Within r²SCAN+D3(BJ)-ATM, a Ga_{Ta} center in ferroelectric LiTaO3 (R3c) (dopant: Ga, 12.5%) is found to have a calculated largest energy gap near the Fermi level of 3.247 eV and a calculated HOMO-LUMO energy gap ΔEHL of 0.668 eV. As measured, undoped LiTaO3 (R3c) has a band gap of 4.7 eV. Within LDA, Sc substituting for Zr (13-fold site) in Zr6RuBi2 (P31m) (1 in 18) is found to have a D(E) averaged from about 0.4 eV below to about 0.4 eV above EF of 0.935 states/eV per atom. A thin film exposing the (001) face of YZn3 (roughly 10 Å in thickness, outermost Zn sites occupied by Li) was studied in r²SCAN, where its work function equals 2.49 eV. Pb4MgSe4S (I4) was studied in PET-MAD-S 1.6 (machine-learned potential), where its atomic volume equals 27.6 Å³ per atom. Within PBEsol, Ac2MnO2Se2 (P-1) is found to have a max. atomic spin moment ms of 3.891 μB. Within r²SCAN, As substituting for N in Hf4TiCN4 (I4/m) (1 in 16) is found to have a D(E) averaged from about 0.4 eV below to about 0.4 eV above EF of 0.313 states/eV per atom. Within HSE06, a neutral C vacancy (site 1 of 3) in Zr7C3N4 (Cm) (42-atom cell, from the pure elements) (remark: doubtful: it includes the strain energy of another functional's geometry) is found to have a formation energy of 1.65 eV. A Cd_{Cr} center in A15 Cr3Si (site fraction 1/24) was studied in PBEsol, where its D(E) averaged from about 0.4 eV below to about 0.4 eV above EF equals 0.747 states/eV per atom. Within r²SCAN+D3(BJ)-ATM, V7Mo2 (100) (C2/m) (17.9 Å thick layer) (remark: doubtful: it includes the strain energy of another functional's geometry) is found to have a surface energy γ of 3.34 J m⁻². A V_{Ag}^× center in Mg4RhPd2Ag (R-3m) (32-atom cell, μi = μi(pure element)) was studied in HSE06 (remark: doubtful: it includes the strain energy of another functional's geometry), where its formation energy equals 0.50 eV. Within vdW-DF2, the (111) surface of Nb (Fd-3m) (11.0 Å film) is found to have a work function of 4.54 eV. Experiment gives Nb (bcc, Im-3m) a work function of 3.88 eV (single crystal, (111) face, thermionic emission). Within r²SCAN, a Sn_{P} center (next to 1 Ga and 3 In) in In4GaP2As3 (P1) (site fraction 1/6) is found to have a unit-cell parameter a of 4.214 Å, a b of 5.970 Å, a lattice parameter c of 11.23 Å, a doped-site bond distance d_avg, averaged over the 4 nearest neighbours of 2.703 Å and a lattice volume change on a per-atom basis of 2.295 %. Within PET-OMat-S (machine-learned potential), RhPtNi2 (110) (P4mm) (5.7 Å thick layer) is found to have a surface energy γ of 2.18 J m⁻². Within HISS, a Be_{Mn} center in MnAl (Pm-3m) (dopant: Be, 12.5%) is found to have a D(E) averaged from about 0.4 eV below to about 0.4 eV above EF of 0.231 states/eV per atom, a spin polarisation in the vicinity of the Fermi level of -50.71 %, a total spin magnetic moment of the cell of 24.53 μB and a max. atomic spin moment ms of 3.931 μB. Within PBEsol, Sc4CoCu3 (P4/mmm) is found to have a D(E) averaged from about 0.4 eV below to about 0.4 eV above EF of 0.773 states/eV per atom, a spin polarisation in the vicinity of the Fermi level of -0.75 % and a max. atomic spin moment ms of 0.539 μB. Within rVV10, a sheet of MnTa2S6 (C2/m) (2 layers) is found to have a net spin moment of 0.12 Bohr magnetons per atom. Within HSE06, Sc2PdGa3 (P63/mmc) is found to have a D(E) averaged from about 0.4 eV below to about 0.4 eV above EF of 0.585 states/eV per atom. Within HSE06, Ca2N2I (010) (C2/c) (8.1 Å thick layer) (remark: doubtful: this k-mesh is coarse for a metal) is found to have an ionization energy of 3.50 eV. SrAs2O6 (P63/mcm) was studied in HSE06, where its formation enthalpy equals -1.83 eV per atom. A V_{H}^× center in CsHSe (R3m) (36 atoms/cell) was studied in LDA, where its total spin magnetic moment of the cell equals 1 μB and its max. atomic spin moment ms equals 0.800 μB. The (100) surface of Na3CoO2 (P42/mnm) (4.6 Å film) was studied in HISS, where its max. atomic spin moment ms equals 1.861 μB. A neutral Ta vacancy (next to 4 Mo, 4 Ta and 6 W) in Ta2W3Mo3 (Pmm2) (32-atom cell, from the pure elements) was studied in HSE06 (remark: doubtful: it includes the strain energy of another functional's geometry), where its formation energy equals 5.07 eV. S substituting for P in In4PAs3 (Pm) (1 in 4) was studied in HSE06, where its calculated largest energy gap near the Fermi level equals 0.441 eV and its calculated HOMO-LUMO energy gap ΔEHL equals 0.000 eV. Within mBEEF, a Sn_{Sb} center (site 2 of 2) in B5P2AsSb2 (R3m) (site fraction 1/6) (remark: doubtful: it includes the strain energy of another functional's geometry) is found to have a substitution energy E_sub of 0.83 eV.